Crystal, Case, Functional, Remark, Result
Si–N bond rupture upon HF attack on the silicon nitride model compound Si(NH2)F2-NH2 in aqueous media, "plus 3 explicit H2O, etchant conc. 1 M, proceeding associatively", ωB97M-V/SMD//B3LYP-D4, this method missed its lab check; the change with temperature is unreliable; ωB97M-V's Si-N barriers are far below those from measured etch rates, Gibbs free energy barrier at 80 °C (largest rise from the reactants or any preceding minimum) 52.0 kJ mol⁻¹; log10 of the per-bond transition state theory rate in s⁻¹ at 80 °C in 1 M etchant 5.2
H3PO4-aided aqueous reaction of water with the SiGe model cluster Ge(SiH3)(OH)2-SiH3 that breaks the Ge–Si bond, "1 M etchant, +3 explicit H2O, direct reaction, no adduct formed", ωB97M-V/SMD//B3LYP-D4, this method missed its lab check; the change with temperature is unreliable; a lower path may exist; ωB97M-V's barriers for Ge and SiGe are far above those from measured etch rates, Gibbs free energy barrier at 80 °C (largest rise from the reactants or any preceding minimum) 187.1 kJ mol⁻¹; log10 of the per-bond transition state theory rate in s⁻¹ at 80 °C in 1 M etchant -14.8; Gibbs free energy barrier at 160 °C (largest rise from the reactants or any preceding minimum) 205.5 kJ mol⁻¹; log10 of the per-bond transition state theory rate in s⁻¹ at 160 °C in 1 M etchant -11.8